Computed values

Compound & Functional & Remark & Thermochemical threshold energy at 0 K [eV] \\
\hline
dissociative ionization of gaseous CH$_{2}$FBr into CH$_{2}$Br + F⁺ + 2 e⁻ by electron impact & r²SCAN-D4//ωB97X-D3(BJ) & - & 22.05 \\
the gas-phase ion-pair formation e⁻ + RhMe3 → RhMe2⁺ + CH3⁻ + e⁻ & B2GP-PLYP-D3(BJ)//ωB97X-D3(BJ) & not checked against measurements; a ground state's spin is unsure & 10.55 \\
gas-phase dissociative electron attachment e⁻ + GaCl2(SMe) → GaCl2⁻ + SMe & B2GP-PLYP-D3(BJ)//ωB97X-D3(BJ) & not checked against measurements & 0.25 \\
gas-phase dissociative ionization e⁻ + Ga(allyl)Me2 → GaMe2⁺ + allyl + 2 e⁻ & ωB97M-V//ωB97X-D3(BJ) & not checked against measurements & 8.44 \\
the gas-phase dissociative ionization e⁻ + SiHCl2Br → SiCl2Br + H⁺ + 2 e⁻ & r²SCAN-D4//ωB97X-D3(BJ) & not checked against measurements & 17.23 \\
gas-phase ion-pair dissociation e⁻ + SiF$_{3}$ → SiF$_{2}$⁺ + F⁻ + e⁻ & PBE0-D3(BJ)//ωB97X-D3(BJ) & not checked against measurements & 11.90 \\
gas-phase dissociative ionization e⁻ + SbH2(SMe) → SbH(SMe) + H⁺ + 2 e⁻ & r²SCAN-D4//ωB97X-D3(BJ) & not checked against measurements & 16.16 \\
electron-impact dissociative attachment of NbCl$_{4}$(NCO) gas forming NbCl$_{3}$(NCO) and Cl⁻ & B2GP-PLYP-D3(BJ)//ωB97X-D3(BJ) & not checked against measurements & -0.37 \\